Q: What does RPBE give for a phosphorus substitutional in alpha-Ta (remark: the same calculation in PBEsol missed its lab check)?
A: The triply degenerate eigenvalue of the elastic dipole tensor (> 0 for dilatation of the crystal) is -6.8 eV.

Task: estimate the hybrid DFT (HSE06) result for Hf on In's site in zinc-blende InP (F-43m) (in its lowest form at each charge).
Answer: triply degenerate eigenvalue of the elastic dipole tensor (q = +1, EF = Ev, > 0 for dilatation of the crystal) 1.0 eV

Task: estimate the DD-r2SCAN result for an indium-on-zinc substitution in zinc-blende SeZn (F-43m, no. 216) (most stable geometry for each charge state) (remark: not checked against measurements).
Answer: triply degenerate eigenvalue of the elastic dipole tensor (q = +1, EF = Ev, > 0 for dilatation of the crystal) 5.9 eV

Q: What does hybrid DFT (HSE06) give for a scandium-on-gallium substitution in zinc-blende GaSb (F-43m, no. 216) (most stable geometry for each charge state) (remark: not checked against measurements)?
A: The elastic dipole P at charge 0, with Pij = P δij (positive for expansion of the host) is 5.1 eV.

Q: What does DFT (r2SCAN) give for S on As's site in zinc-blende AlAs (F-43m) (in its lowest form at each charge) (remark: not checked against measurements)?
A: The triply degenerate eigenvalue of the elastic dipole tensor (q = +1, EF = Ev, > 0 for dilatation of the crystal) is -2.6 eV.